Calculated properties

RPBE on rescaled r2SCAN geometries predicts that a B interstitial in vanadium(IV) carbide (VC) [#225] (B$_2$H$_6$ and H$_2$ partial pressures of 1 bar each, compound formation neglected) (remark: not checked against measurements; run without spin, though r2SCAN would give the crystal moments) has a log10 of the boron solubility (atoms per host atom) at 100 °C of -15.7, a log10 of the boron solubility (atoms per host atom) at 400 °C of -6.5 and a log10 of the boron solubility (atoms per host atom) at 800 °C of -2.1.
PBEsol on rescaled r2SCAN geometries gives a B interstitial in zirconium(III) nitride (ZrN) [#225] (B kicks out one N and occupies its site, B$_2$H$_6$ and H$_2$ partial pressures of 1 bar each, neglecting compound formation) (remark: not checked against measurements) a log10 of the boron solubility (atoms per host atom) at 100 °C of -44.8, a log10 of the boron solubility (atoms per host atom) at 400 °C of -22.4 and a log10 of the boron solubility (atoms per host atom) at 800 °C of -11.8.